DFT results

We ran r²SCAN+rVV10 on the etch step (*O)2SiF2 + HF(g) + NH3(g) → (*O)SiF3 + *OH + NH3(g) (HF breaking the Si-O back bond, with NH3 as the proton's relay; once the site has reacted with 1 HF) on amorphous SiO2 surface with 1.4 free OH/nm² (reacting Si: initial d(Si-F) = 1.58, 1.58 Å, d(Si-O) = 1.59, 1.61 Å, 1.59 Å bond broken, 1.45 nm² supercell) (remark: this method missed its lab check on barriers; a barrierless path may exist; one patch of a glass that a learned potential made; one site of one small amorphous model; other bonds change too; the saddle may be that of another motion; the surface is metastable, as it has a lower form) and found that its reaction barrier with an intermediate as the reference is 0.76 eV and its transition-state energy minus the sum of the isolated reactant energies is -0.97 eV. We ran HSE06-D3(BJ)//r²SCAN+rVV10 with a ωB97M-V cluster correction on the etch step (*Ge)(*GeH)GeF2 + H2O(g) → (*GeH)GeF2(OH) + *GeH (H2O breaking the Ge-Ge back bond; once the site has reacted with 1 HF) on hydrogen-terminated germanium (110) with one Ge-H bond per top-layer atom (lateral cell size: 1.36 nm²) (remark: r2SCAN+rVV10 missed its lab check on barriers; a higher saddle may lie on the way; the saddle covers only part of the step) and found that its activation barrier relative to the adsorbed reactants is 1.14 eV, its transition-state energy minus the sum of the isolated reactant energies is 0.95 eV, its reverse barrier is 1.25 eV and its overall reaction barrier, taken as the greatest climb from any state to one after it is 1.14 eV. We ran ωB97M-V//r²SCAN+rVV10 on the reaction Si-H* + Sb(OEt)3 → Si-Sb(OEt)2* + EtOH (ligand exchange on a hydrogen-ended surface) on H-saturated Si(100)-(2×1) dimer surface, one H per dimer atom (1.18 nm² simulation cell) (remark: not checked against measurements) and found that its activation barrier relative to the adsorbed state is 1.11 eV, its ΔE‡ measured from the infinitely separated reactants is 0.39 eV and its ΔE‡_rev (adsorbed products) is 0.19 eV. When the etch step (*N)2(*NH)SiF + HCl(g) → (*N)(*NH)SiClF + *NH (HCl breaking the Si-N back bond (to *N)) on (0001)-oriented β-Si3N4 capped with F and NH at respective areal densities of 6.0 and 6.0 per nm² (lateral cell size: 1.50 nm²) is calculated with r²SCAN+rVV10 (remark: this method missed its lab check on barriers; a higher saddle may lie on the way; the saddle covers only a later part of the step), the activation barrier relative to the adsorbed reactants is 1.68 eV, the transition-state energy minus the sum of the isolated reactant energies is 1.41 eV and the overall reaction barrier, taken as the greatest climb from any state to one after it is 1.68 eV.